a-InGaZnO4 (6.9 OH/nm²), O atom (bonded to O, and to O of the surface) of intact adsorbed O3, adsorbate coverage of 0.86 per nm² by PBEsol ΔSCF on r2SCAN+rVV10 geometries (remark: not checked against measurements; one small patch, and a learned potential made the glass; the surface is metastable, as it has a lower form; a bond of the surface opens; less sure, as electrons probably drifted into a level that the hole pulls down) → BE(O 1s) − BE(O 1s, O bonded to O in O3 gas) -2.66 eV